DFT results

formula	symmetry	system	theory	remark	result
borophosphosilicate glass with three B and two P to 14 Si (modelled as Si28B6P4O75)	-	reaction P=O + H2O → P(OH)-OH of one molecule with one P=O bond, at one 1.46 Å bond picked for a low product, with the attacked P bonded to 4 O, and the double bond's O to 1 P	PBE0-D3(BJ) on r2SCAN+rVV10 geometries	barely checked against measurements; the glass is a bond-switching model; probably about 0.2 eV too low, to judge by coupled cluster on molecules	E$_{TS}$ (vs. free gas + empty glass) 1.52 eV
aqueous conversion of [B(C2O4)(OH)(H2O)] (tetrahedral, singlet, ligand bound by 2 carboxyl O) to [B(C2HO4)(OH)2] (trigonal planar, singlet, ligand bound by 1 carboxyl O, protonated at carboxyl O)	-	balanced by liquid water; ligand, in any protonation state: oxalate	LC-ωPBE-D3(BJ)/SMD//B3LYP-D4 with no outer waters	not checked against measurements	standard Gibbs free energy change at 25 °C 17.3 kJ/mol
clean TiN(100)	-	N atom (bonded to 2 H, and to Ti of the surface) of intact adsorbed NH2, adsorbed at an areal density of 0.86/nm²	RPBE ΔSCF on r2SCAN+rVV10 geometries	its lab check passed, but had no case like this; the hole is probably overscreened in this small cell	BE(N 1s) relative to the Fermi edge with single-line experimental calibration 397.62 eV; ΔBE(N 1s) vs. the substrate peak 0.40 eV
one Pt atom on free-standing monolayer h-BN with a single B vacancy, at 6% biaxial tension	-	-	HSE06+rVV10 on r2SCAN+rVV10 geometries	the same calculation in r2SCAN+rVV10 missed its lab check	E$_{b}$ at the lowest-energy site, relative to the free atom (positive = bound) 7.46 eV; energy of the transition state for crossing the sheet, with the free atom as zero -7.08 eV; ΔE at the most stable site, relative to an adatom on the defect-free sheet -5.46 eV; energy at the through-sheet saddle point with respect to an adatom on the defect-free sheet -5.08 eV
CH$_{3}$CCH* → CH$_{3}$CC* + H* on Co(0001)	-	-	rev-vdW-DF2	not checked against measurements	ΔE$_{r}$ (each adsorbed species calculated separately) 0.22 eV
beta-trisilicon tetranitride	-	Hf substituting for Si	r2SCAN with HSE06 band edges	a further charge may be stable	highest stable charge q 0.00 e
diamond cubic elemental silicon	Fd$\bar{3}$m, No. 227	Al substitutional paired with a C substitutional, charge state -1, C_3v symmetry	HSE06 at r2SCAN's lattice	-	average C–Si bond length (3 bonds of the defect C, 64-site supercell, single k-point) 1.979 Å; Al-C bond distance at the defect in the 64-site cell with one k-point 2.099 Å
α-quartz SiO$_{2}$(0001) with a geminal silanol density of 9.7 nm⁻²	-	N atom (in C12H31N4W; bonded to C and W; N-C 1.43 Å, N-W 1.76 Å) of reacted W(NtBu)2(NMe2)2 (turned into C12H31N4W (with H from the slab, on O)), adsorbed at an areal density of 0.70/nm²	r2SCAN ΔSCF on r2SCAN+rVV10 geometries	its lab check passed, but had no case like this; other products may be lower	N 1s core-level binding energy (CLBE, from the surface's pre-adsorption vacuum level, aligned to one measured peak) 402.06 eV
amorphous indium gallium zinc oxide with an atomic ratio of In:Ga:Zn = 3:1:2	-	O atom (bonded to 2 In and 1 Ga; 2.78 Å from the defect) at interstitial H (charge -1; as H on metal; nearest metals Zn at 1.8 Å, In at 1.9 Å, In at 2.8 Å, Zn at 3.1 Å and Ga at 3.3 Å)	HSE06 on r2SCAN geometries	such values missed their lab check; a learned potential made the glass; usually not the lowest form at this charge	¹⁷O C_Q 4.95 MHz
additional Mg atom in porous low-k organosilicate (SiCOH) containing two CH3 groups for every three Si	-	charge state q = +1, electron chemical potential at midgap, average over the cells' most stable sites	PBEsol on r2SCAN geometries	not checked against measurements; the glass is a bond-switching model	dissolution energy relative to bulk Mg 0.98 eV; solution energy referenced to the isolated Mg atom -0.74 eV
initially bare Si0.5Ge0.5(100), with buckled dimers (p(2×2)), after adsorbing 6.5 F per nm²	-	removal of one surface atom as GeF4(g), 1.23 nm^2 surface supercell	RPBE//r2SCAN+rVV10	not checked against measurements; a rebuilt layer, which a real surface needn't reach; an upper bound; one random arrangement of the alloy	lowest-energy removal cost among the sites examined, any ligands taken off the surface 5.19 eV
process RhI(g) + e⁻ → Rh(g) + I⁺(g) + 2e⁻	-	-	ωB97M-V//ωB97X-D3(BJ)	not checked against measurements; includes a large, rough spin-orbit shift; a ground state's spin is unsure; an atom's spin-orbit lowering may be too small	thermodynamic threshold energy at 0 K 13.06 eV